First-principles data

We ran r²SCAN+rVV10 on silver platinum selenide (Ag4PtSe3) (No. 15) and found that its crystal density is 8.91 g cm⁻³, its energy above the convex hull of competing phases is 74 meV per atom, its cohesive energy of the solid is 3.50 eV per atom and its Fermi-level density of states is 0.02 per eV per atom.
When chalcopyrite MgSiP2 is calculated with r²SCANh, the magnetic moment is 0.00 Bohr magnetons per atom.
We ran r²SCAN+U on nickel chromium oxide (NiCr3O6) (No. 141) and found that its crystal density is 4.78 g cm⁻³, its energy above the convex hull of competing phases is 79 meV per atom and its Fermi-level density of states is 0.08 per eV per atom.
We ran r²SCAN+U on magnesium manganese molybdenum oxide (MgMn2MoO6) (No. 33) and found that its enthalpy of formation is -2.23 eV per atom.
When tantalum germanide (Ta3Ge) (No. 62) (ISPIN = 1) is calculated with DFT (r2SCAN), the crystal density is 14.85 g cm⁻³, the cohesive energy of the solid is 7.27 eV per atom and the Fermi-level density of states is 0.366 per eV per atom. As measured, Ta3Ge (Fe3P type, I-4) has a density of 14.83 g/cm³ (X-ray density, X-ray powder diffraction).
When calcium manganese phosphide (CaMn2P2) (No. 139) is calculated with r²SCAN+rVV10, the magnetic moment is 0.00 Bohr magnetons per atom.
We ran DFT (r2SCAN) on LaHf4Mo2 (C2/m) and found that its enthalpy of formation is 0.00 eV per atom.
When Heusler Cu2ZrAl (No. 225) is calculated with DFT (r2SCAN), the magnetic moment is 0.00 Bohr magnetons per atom.